## Hf adatom at a close-packed Pt(100) step
transition-state theory on RPBE with r2SCAN+rVV10's prefactor results
remark: the same calculation in r2SCAN+rVV10 missed its lab check on barriers; the adatom is metastable, as it's lower once it enters or rearranges the surface
rate constant k(25 °C) per path for hops along the step's lower edge: 0.066 s⁻¹
rate constant k(100 °C) per path for hops along the step's lower edge: 37 s⁻¹
rate constant k(250 °C) per path for hops along the step's lower edge: 50000 s⁻¹
rate constant k(400 °C) per path for hops along the step's lower edge: 2.7e+06 s⁻¹

## Al/Al(111), single adatom at a B-type step with alternating Al and Ni edge atoms
transition-state theory on PBEsol with r2SCAN+rVV10's prefactor results
remark: the same calculation in r2SCAN+rVV10 missed its lab check on barriers; a lower route may have been missed; the adatom is metastable, as it's lower once it enters or rearranges the surface; the clean slab's structure differs between functionals; the added element's arrangement is assumed
rate constant k(25 °C) per path for hops along the step's lower edge: 0.51 s⁻¹
rate constant k(100 °C) per path for hops along the step's lower edge: 200 s⁻¹
rate constant k(250 °C) per path for hops along the step's lower edge: 190000 s⁻¹
rate constant k(400 °C) per path for hops along the step's lower edge: 8.2e+06 s⁻¹